Computed values

formula  space group  system  functional  ⁶⁹Ga quadrupolar coupling constant CQ [MHz]  quadrupolar asymmetry parameter ηQ  integrated spin magnetization in the atom's Voronoi volume [electrons]  Np↑ − Np↓ in the atom's PAW sphere [electrons]  d-orbital spin population in the atom's PAW sphere [electrons]
wurtzite GaN  P6_3mc  nearest-neighbor v_N–In_Ga pair, charge +2, spin 1/2, about Cs symmetry, nucleus: Ga with 3 N at 1.88 to 1.89 Å, 3.32 Å from the atom with the most spin, mean of 2 alike  HSE06  90.7  0.03  0.118  0.026  0.007